Computed values

HSE run on Al4Pd3Mn(110) slab [P4/mmm], 4.2-Å-thick slab finished: calculated band gap = 0.0 eV